Calculated properties

| compound | symmetry | case | theory | remark | isotropic ²⁹Si hyperfine coupling a [MHz] | axial ²⁹Si hyperfine coupling b (A∥ = a + 2b) [MHz] |
|---|---|---|---|---|---|---|
| diamond cubic Si | Fd-3m | interstitial Hf, charge 0, spin 1, about C3v symmetry, nucleus: Si with 4 Si at 2.32 to 2.49 Å and 1 Hf at 2.47 Å, 2.47 Å from the atom with the most spin | r²SCAN on HSE06 geometries | the ground state is unsure; sensitive to the k-mesh; the isotropic part lacks core polarization | 9.06 | -0.37 |